crystal  symmetry  case  theory  remark  result
CaPtGe₂  Immm, #71  r2SCAN-relaxed structure, a < b < c  LAK  -  product of bulk resistivity and electron mean free path for current along a, with constant mean free path 14.8 ×10⁻¹⁶ Ω m²; product of bulk resistivity and electron mean free path for current along b, with constant mean free path 40.7 ×10⁻¹⁶ Ω m²; product of bulk resistivity and electron mean free path for current along c, with constant mean free path 25.8 ×10⁻¹⁶ Ω m²; ρλ product (constant mean free path, from the direction-averaged conductivity) 22.9 ×10⁻¹⁶ Ω m²
CoGa₃  P4₂/mnm, #136  geometry optimized at the r²SCAN level  LAK  -  product of bulk resistivity and electron mean free path for current along a, with constant mean free path 35.8 ×10⁻¹⁶ Ω m²; product of bulk resistivity and electron mean free path for current along c, with constant mean free path 31.8 ×10⁻¹⁶ Ω m²; ρλ product (constant mean free path, from the direction-averaged conductivity) 34.4 ×10⁻¹⁶ Ω m²
lanthanum monoiodide (LaI)  P6₃/mmc, #194  geometry optimized at the r²SCAN level  HSE06 hybrid DFT  the structure isn't fully relaxed; without dispersion, so weakly bound layers or chains may lie too far apart  product of bulk resistivity and electron mean free path for current along a, with constant mean free path 35.0 ×10⁻¹⁶ Ω m²; product of bulk resistivity and electron mean free path for current along c, with constant mean free path 78.6 ×10⁻¹⁶ Ω m²; ρλ product (constant mean free path, from the direction-averaged conductivity) 42.9 ×10⁻¹⁶ Ω m²
Fe3Al2Si4  Cmcm  r2SCAN structure, axes a < c < b  r2SCAN meta-GGA  -  product of bulk resistivity and electron mean free path for current along a, with constant mean free path 9.66 ×10⁻¹⁶ Ω m²; product of bulk resistivity and electron mean free path for current along b, with constant mean free path 209 ×10⁻¹⁶ Ω m²; product of bulk resistivity and electron mean free path for current along c, with constant mean free path 211 ×10⁻¹⁶ Ω m²; ρλ product (constant mean free path, from the direction-averaged conductivity) 26.5 ×10⁻¹⁶ Ω m²
LaZn₅  P6/mmm, #191  geometry optimized at the r²SCAN level  LAK  -  product of bulk resistivity and electron mean free path for current along a, with constant mean free path 20.1 ×10⁻¹⁶ Ω m²; product of bulk resistivity and electron mean free path for current along c, with constant mean free path 14.3 ×10⁻¹⁶ Ω m²; ρλ product (constant mean free path, from the direction-averaged conductivity) 17.7 ×10⁻¹⁶ Ω m²
Heusler ScPd₂In  -  geometry optimized at the r²SCAN level  r2SCAN+SOC  the lattice has imaginary phonons at 295 K in one or more functionals  ρ₀λ product (constant mean free path approximation) 10.0 ×10⁻¹⁶ Ω m²
ZrNi₂Si₂  I4/mmm, #139  -  RPBE  not checked against measurements  product of bulk resistivity and electron mean free path for current along a, with constant mean free path 12.0 ×10⁻¹⁶ Ω m²; product of bulk resistivity and electron mean free path for current along c, with constant mean free path 7.43 ×10⁻¹⁶ Ω m²; (ρ₀λ)_avg, average over transport directions, constant mean free path 9.94 ×10⁻¹⁶ Ω m²
Ba₂Nb₅O₉  P4/mmm, #123  geometry optimized at the r²SCAN level  r2SCAN meta-GGA  -  product of bulk resistivity and electron mean free path for current along a, with constant mean free path 21.5 ×10⁻¹⁶ Ω m²; product of bulk resistivity and electron mean free path for current along c, with constant mean free path 164 ×10⁻¹⁶ Ω m²; ρλ product (constant mean free path, from the direction-averaged conductivity) 30.3 ×10⁻¹⁶ Ω m²
Sr₂Pd  Pnma, #62  after r2SCAN structural relaxation, unit cell with b < a < c  DFT (PBEsol)  -  product of bulk resistivity and electron mean free path for current along a, with constant mean free path 43.5 ×10⁻¹⁶ Ω m²; product of bulk resistivity and electron mean free path for current along b, with constant mean free path 46.6 ×10⁻¹⁶ Ω m²; product of bulk resistivity and electron mean free path for current along c, with constant mean free path 36.6 ×10⁻¹⁶ Ω m²; ρλ product (constant mean free path, from the direction-averaged conductivity) 41.8 ×10⁻¹⁶ Ω m²
CaCu5-type SrCu5  P6/mmm  r2SCAN structure  DFT (PBEsol)  -  product of bulk resistivity and electron mean free path for current along a, with constant mean free path 13.5 ×10⁻¹⁶ Ω m²; product of bulk resistivity and electron mean free path for current along c, with constant mean free path 7.30 ×10⁻¹⁶ Ω m²; ρλ product (constant mean free path, from the direction-averaged conductivity) 10.5 ×10⁻¹⁶ Ω m²
LaIr₅  P6/mmm, #191  geometry optimized at the r²SCAN level  r2SCAN+SOC  -  product of bulk resistivity and electron mean free path for current along a, with constant mean free path 14.0 ×10⁻¹⁶ Ω m²; product of bulk resistivity and electron mean free path for current along c, with constant mean free path 6.83 ×10⁻¹⁶ Ω m²; ρλ product (constant mean free path, from the direction-averaged conductivity) 10.4 ×10⁻¹⁶ Ω m²
Rh₃Te₂  Cmcm, #63  relaxed using the r2SCAN functional, a the shortest axis and b the longest  DFT (PBEsol)  -  product of bulk resistivity and electron mean free path for current along a, with constant mean free path 10.2 ×10⁻¹⁶ Ω m²; product of bulk resistivity and electron mean free path for current along b, with constant mean free path 24.0 ×10⁻¹⁶ Ω m²; product of bulk resistivity and electron mean free path for current along c, with constant mean free path 24.7 ×10⁻¹⁶ Ω m²; ρλ product (constant mean free path, from the direction-averaged conductivity) 16.6 ×10⁻¹⁶ Ω m²